(2×1)-reconstructed Si(100) with each dimer capped by one OH and one H (OH groups all on the same side of the row), reaction O-H* + Ru(dmbd)(CO)3 → O-Ru(CO)3(dmbd·H)* (Ru(dmbd)(CO)3 = tricarbonyl(2,3-dimethylbutadiene)ruthenium), 1.18 nm² cell, gas at 10 Pa
functional: transition-state theory on HSE06-D3(BJ)//r2SCAN+rVV10
remark: r2SCAN+rVV10 missed its lab check on sticking probabilities; the saddle may be that of another motion
Arrhenius activation energy of the reaction from the adsorbed state (250 °C): 1.33 eV
log10 of the rate constant of the reaction from the adsorbed state in s⁻¹ (250 °C): -0.3
log10 of the reverse rate constant in s⁻¹ (250 °C): 4.4
log10 of the forward rate per site in s⁻¹, ignoring the reverse reaction (250 °C): -8.2

hydroxyl-covered wurtzite ZnO(0001) (bridging OH coverage 5.6 nm⁻²), reaction [C6H5N]H* + MoCl5 → [C6H5N]MoCl4* + HCl at a full inhibitor layer of aniline (bound by aniline + OH* → C6H6N* + H2O; 4.9 per nm²), 1.44 nm² cell, gas at 10 Pa
functional: transition-state theory on r2SCAN+rVV10
remark: not checked against measurements; from a constrained structure, not a true saddle; the adsorbed precursor is ionized, so this holds only at about one per cell; the final products' energy is unknown; the polar slab has an unscreened field; with estimated vibrations
log10 of the net rate per site in s⁻¹, ignoring competing reactions (250 °C): -32.0
log10 of the net rate per site in s⁻¹, ignoring competing reactions (400 °C): -25.0
log10 of the net rate per site in s⁻¹, ignoring competing reactions (550 °C): -20.6

bare amorphous HfO2 surface, tetrakis(tert-butoxo)hafnium adsorbed, 1.19 nm² cell, gas at 10 Pa
functional: transition-state theory on HSE06-D3(BJ)//r2SCAN+rVV10
remark: not checked against measurements; crowded by its periodic images; one patch of a glass that a learned potential made
log10 of the equilibrium fractional coverage by the intact molecule, ignoring reactions (250 °C): 0.0

bare Cu(111), reaction Si(NCO)4 → Si(NCO)3* + NCO*, 0.88 nm² cell
functional: rev-vdW-DF2//r2SCAN+rVV10
remark: r2SCAN+rVV10 missed its lab check on barriers; a higher saddle may lie on the way; an unconfirmed saddle
activation barrier (from the adsorbed state): 1.13 eV
transition-state energy (relative to the separated reactants): 0.59 eV

bare (100) face of TiN, reaction Ru(tmm)(CO)3 → Ru(tmm)(CO)2* + CO* (Ru(tmm)(CO)3 = tricarbonyl(trimethylenemethane)ruthenium) at a full inhibitor layer of imidazole (bound by imidazole → C3H3N2* + ½ H2; 3.9 per nm²), less one molecule per cell,, 1.78 nm² cell
functional: r2SCAN+rVV10
remark: not checked against measurements; the inhibitors move aside, over an unknown barrier
reaction energy (from the separated reactants to the adsorbed products): -1.14 eV

bare cubic TaN(100), distorted, MoCl5 adsorbed on a full inhibitor layer of butylphosphonic acid (bound by BuPO3H2 → PC4H10O3* + ½ H2; 5.2 per nm²), less one molecule per cell,, 1.54 nm² cell
functional: optB88-vdW//r2SCAN+rVV10
remark: not checked against measurements; its electronic state is in doubt; the adsorbed precursor is ionized, so this holds only at about one per cell; the ideal slab's distortion is peculiar to this cell; the reference layer relaxed to a lower form
molecular adsorption energy (negative if bound): -2.28 eV

wz-CoO(0001) with 5.7 bridging OH nm⁻², as a model of the native oxide on cobalt, reaction C4H9S* → C4H8 + SH* at a full inhibitor layer of butanethiol (bound by BuSH + OH* → C4H9S* + H2O; 5.7 per nm²), 1.40 nm² cell
functional: r2SCAN+rVV10
remark: a structure isn't fully relaxed
H-S distance at the transition state (a bond that the reaction forms): 1.89 Å
S-C distance at the transition state (a bond that the reaction breaks): 3.80 Å
C-H distance at the transition state (a bond that the reaction breaks): 1.19 Å
lower bound on the transition state's imaginary frequency: 137 cm-1
zero-point correction to the activation barrier: -0.20 eV

clean tungsten-terminated WC(0001), reaction MoO2Cl2 → MoO2Cl* + Cl*, 0.88 nm² cell, gas at 10 Pa
functional: transition-state theory on r2SCAN+rVV10
remark: this method missed its lab check on sticking probabilities; a bond of the adsorbed molecule is much longer than in the gas; a lower, reacted state exists; a structure isn't fully relaxed; an upper limit; no saddle was found
log10 of the net rate per site in s⁻¹, ignoring competing reactions (150 °C): 4.3
log10 of the net rate per site in s⁻¹, ignoring competing reactions (250 °C): 4.2
log10 of the net rate per site in s⁻¹, ignoring competing reactions (350 °C): 4.2
log10 of the net rate per site in s⁻¹, ignoring competing reactions (450 °C): 4.1

bare Mo(110), reaction CoCp(CO)2 → C7H4CoO2* + H* (by C-H scission; CoCp(CO)2 = dicarbonyl(cyclopentadienyl)cobalt), 1.12 nm² cell, gas at 10 Pa
functional: transition-state theory on optB88-vdW//r2SCAN+rVV10
remark: r2SCAN+rVV10 missed its lab check on sticking probabilities; a structure isn't fully relaxed; assumes that the H is carried off; the adsorbed molecule has a nearly broken bond; with estimated vibrations
log10 of the net rate per site in s⁻¹, ignoring competing reactions (150 °C): 4.1
log10 of the net rate per site in s⁻¹, ignoring competing reactions (250 °C): 4.2
log10 of the net rate per site in s⁻¹, ignoring competing reactions (350 °C): 4.2
log10 of the net rate per site in s⁻¹, ignoring competing reactions (450 °C): 4.2

clean W(110), reaction WF6 → WF5* + F* at a full inhibitor layer of acetic acid (bound by AcOH → C2H3O2* + ½ H2; 7.4 per nm²), less one molecule per cell,, 1.48 nm² cell
functional: r2SCAN+rVV10
remark: not checked against measurements; from a constrained structure, not a true saddle; the inhibitors move aside, over an unknown barrier
transition-state energy (relative to the separated reactants): 0.93 eV
shift of the transition-state energy by the inhibitor (inhibited less uninhibited surface, each at its best site): 3.03 eV

low-cristobalite SiO2(101) carrying 4.9 single (non-geminal) silanols per nm², reaction O-H* + MoCl5 → O-MoCl4* + HCl at a full inhibitor layer of (dimethylamino)trimethylsilane (bound by SiMe3(NMe2) + H* → SiC3H9* + C2H7N; 2.5 per nm²), 1.63 nm² cell, gas at 10 Pa
functional: transition-state theory on HSE06-D3(BJ)//r2SCAN+rVV10
remark: not checked against measurements; with estimated vibrations
log10 of the net rate per site in s⁻¹, ignoring competing reactions (250 °C): -14.6
log10 of the net rate per site in s⁻¹, ignoring competing reactions (400 °C): -11.8
log10 of the net rate per site in s⁻¹, ignoring competing reactions (550 °C): -10.0

amorphous WO3 with 4.1 OH per nm² (a model of tungsten's native oxide), carrying the product of O-H* + Mo(cht)(CO)3 → O-Mo(CO)3(cht·H)*, reaction Mo(CO)3(cht·H)* + H2 → MoH(CO)3* + cht·H2, 1.46 nm² cell, gas at 10 Pa
functional: transition-state theory on r2SCAN+rVV10
remark: not checked against measurements; a higher saddle may lie on the way; one patch of a glass that a learned potential made; the precursor's own reaction is doubtful
Arrhenius activation energy of the reaction from the adsorbed state (250 °C): 1.17 eV
log10 of the prefactor of the reaction from the adsorbed state in s⁻¹ (250 °C): 9.9
log10 of the rate constant of the reaction from the adsorbed state in s⁻¹ (250 °C): -1.3
log10 of the reaction probability per collision (250 °C): -13.7